First-principles data

Mo in Im-3m, Mn-C pair (Mn on Mo's site and interstitial C), 108-site supercell; r²SCAN (remark: not checked against measurements; the functionals find different magnetic states; this functional magnetizes the host in some of these cells, perhaps spuriously; the interaction reaches far, so further shells and periodic images may matter; only an order of magnitude, with no vibrational entropy); equilibrium log₁₀[c<sub>pair</sub>/(c<sub>1</sub> c<sub>2</sub>)] in dilute solution at 100 °C (c<sub>1</sub> and c<sub>2</sub> for unpaired atoms, all concentrations per host atom): 10.3; equilibrium log₁₀[c<sub>pair</sub>/(c<sub>1</sub> c<sub>2</sub>)] in dilute solution at 400 °C (c<sub>1</sub> and c<sub>2</sub> for unpaired atoms, all concentrations per host atom): 5.9
zincblende indium monophosphide in F-43m, P<sub>In</sub>-S<sub>P</sub> complex, charge +1, C3v symmetry, local vibrational mode: the highest of 6 found about its light atoms, 2-fold degenerate; HSE06 at r2SCAN's lattice (remark: further local modes may be missing); harmonic frequency calculated in the 64-atom host supercell with one k-point: 405 cm-1
clean Si(001)-2×1, band of the Si-C stretch of CH3 bonded to Si (one mode per cell) at the reacting site after the step SiH3CH3(g) → SiH2CH3* + H* (at the two atoms of one dimer (bare Si and bare Ge)), 2.4 nm² cell; r2SCAN+rVV10 (remark: the product may have lower forms); avg. bond length (stretching bonds): 1.868 Å; Cartesian interatomic force constant along the bond: 14.5 eV/Å²
Al<sub>3</sub>Ni<sub>2</sub> in P-3m1, vacancy-mediated migration of Co, replacing nickel, with a nickel-site vacancy as its partner; optB86b-vdW on r2SCAN geometries (remark: the same calculation in r2SCAN missed its lab check); activation energy for diffusion with a frozen-in vacancy concentration: 2.67 eV
transition state of the gas-phase protolysis Sc(Me-amd)Cp2 + N2H4 → Sc(NH2NH)Cp2 + HMe-amd, singlet path; HMe-amd: N,N'-dimethylacetamidine, Me-amd: N,N'-dimethylacetamidinate; ωB97X-D3(BJ); bond-breaking Sc···N distance: 2.22 Å; Mayer bond order (MBO) of the Sc–N bond being broken: 0.55; bond-breaking H···N distance: 1.29 Å; Mayer bond order (MBO) of the H–N bond being broken: 0.60; interatomic distance R(Sc-N) of the incipient bond: 2.19 Å; Mayer bond order (MBO) of the Sc–N bond being formed: 0.74
ZnF<sub>2</sub>(101) facet, reaction Zn* + 2 F* + 2 Hhfac(g) → Zn vacancy + Zn(hfac)2(g) + 2 HF(g) at a top Zn atom (originally bonded to 5 F), 1.32 nm² supercell; HSE06-D3(BJ)//r2SCAN+rVV10 (remark: r2SCAN+rVV10 missed its lab check on which materials etch; a structure isn't fully relaxed); ΔE<sub>overall</sub> per atom removed: 2.18 eV
beta-Ga2O3 in C2/m, S on O's site next to a vacancy of Ga, on the Ga site with 4 O neighbours at a mean 1.84 Å and the O site with 3 Ga neighbours at a mean 1.87 Å, net spin 1 μB at charge +2 and 0 μB at charge +1, in a metastable form at charge +1; r²SCAN (remark: it has rearranged away from the named sites; one charge is never the lowest (negative U); the same atoms are lower as another defect; from an extrapolated curve; such barriers missed their lab check, and real ones can be far lower); classical e⁻ capture barrier (CCD curve crossing, q<sub>initial</sub> = +2): 0.03 eV; E<sub>b</sub> (Marcus), electron capture, q = +2: 0.03 eV
clean W(100), one impact of a neutral 25 eV He atom, normal incidence, aim line 1.81 Å off one topmost W and 1.89 Å off a second topmost W, 0 K; r2SCAN molecular dynamics (remark: one trajectory, not a mean); final polar angle of the scattered He atom relative to the surface normal: 18 degrees; total scattering angle of reflected He with respect to the incident beam direction: 162 degrees
tungsten monocarbide (WC) in P-6m2, unsupported 0.71-nm-thick nanosheet with (0001) faces, made, thickness 5 atomic layers, two W-terminated surfaces, plus an ordered top-side O adlayer, areal density 6.8 at./nm², T = 300 K, I ∥ [1-100]; PBEsol on rescaled r2SCAN geometries (remark: not checked against measurements); width-normalized ballistic conductance: 4.59 G₀/nm; ballistic conductance per unit area: 0.503 ×10¹⁵ S/m²; ballistic conductance per unit area relative to bulk: 1.66; CRTA conductivity divided by the bulk value at identical τ: 1.52; ballistic conductance normalised by that of the bare film for the same transport direction: 0.804
second transition state in the aqueous cleavage of the Si-O bond of Si-OH at a corner of the cage Si4O6, whose other corners bear H (a cluster model of SiO2) by acid hydrolysis with H3O⁺, 3 further explicit waters, etchant at 1 mol/L, associative path; at this point: H transfer; B3LYP-D4/C-PCM; Si–O(leaving group) distance: 1.711 Å; magnitude of the imaginary vibrational frequency: 301 cm-1
near-interfacial oxygen vacancy in the GeO<sub>2</sub>/Ge(111) system, 0.6 Å from interface 1 in a-GeO<sub>2</sub>, coordinated by 2 Ge; r²SCAN (remark: one site in one model; shallow levels aren't counted); stable defect charge state q from VBM to CBM of Ge: 0.00 e
titanium monoaluminide (TiAl) in P4/mmm, unsupported 1.85-nm-thick nanosheet with (111) faces, made, 8 atomic monolayers, 300 K, J ∥ [11-2], 4-atom cell indexing; PBEsol on rescaled r2SCAN geometries (remark: not checked against measurements; a lower magnetic state may have been missed; functionals differ widely on its moments); ballistic conductance per unit width at E − E<sub>F</sub> = -0.2 eV: 12.2 G₀/nm; ballistic conductance per unit width at E − E<sub>F</sub> = -0.1 eV: 12.2 G₀/nm; ballistic conductance per unit width at E − E<sub>F</sub> = +0.1 eV: 11.8 G₀/nm; ballistic conductance per unit width at E − E<sub>F</sub> = +0.2 eV: 11.5 G₀/nm